First-principles data

| Formula | Case | Theory | Angle of the motion from a ⟨110⟩ direction (for the defect's F) [degrees] |
|---|---|---|---|
| zinc-blende Si0.5Ge0.5 | F(i)–P(Si) pair, an ordered alloy, charge 0, Cs symmetry, local vibrational mode: the 5th highest of 7, in a phonon gap | r²SCAN | 18 |